r2SCAN+rVV10 run on otherwise H-passivated Si(110) surface, reaction PH2C(CH3)3(g) → PHC(CH3)3* + H* (dissociative adsorption) at two bonded surface atoms (bare Si and bare Si), A = 1.25 nm² per surface cell (remark: this method missed its lab check on barriers) finished: activation barrier relative to the adsorbed state = 0.72 eV, relative energy of the transition state (zero = separated reactants) = -0.85 eV, reverse barrier height E_b,rev = 1.34 eV